Calculated properties

Task: estimate the SCAN result for TaNi2AlGe2 (space group I4mm, #107) (remark: doubtful: it includes the strain energy of another functional's geometry).
Answer: formation energy -0.25 eV atom⁻¹

Q: What does GGA-PBEsol give for ScZrRuFe (space group F-43m, #216)?
A: The formation energy is -0.39 eV atom⁻¹.

Q: What does r²SCAN give for Pt2PdTe6 (space group P-31m, #162) (remark: doubtful: it includes the strain energy of another functional's geometry)?
A: The formation energy is -0.41 eV atom⁻¹.

Task: estimate the MS0 result for CaMgGa2Al (space group I-4m2, #119) (remark: doubtful: it includes the strain energy of another functional's geometry).
Answer: formation energy -0.37 eV atom⁻¹

Q: What does HSE06 give for NbPdSi (space group Pnma, #62) (remark: doubtful: it includes the strain energy of another functional's geometry)?
A: The formation energy is -0.82 eV atom⁻¹.

Task: estimate the BEEF-vdW result for TeSO4 (space group Ima2) (remark: doubtful: it includes the strain energy of another functional's geometry).
Answer: formation energy -1.04 eV atom⁻¹

Q: What does HSE06 give for GeC2Sn3Si2 (space group P1, #1) (remark: doubtful: it includes the strain energy of another functional's geometry)?
A: The formation energy is 0.47 eV atom⁻¹.

Q: What does LDA give for HfFe2Al (space group P4/mmm, #123) (remark: doubtful: it includes the strain energy of another functional's geometry)?
A: The formation energy is -0.41 eV atom⁻¹.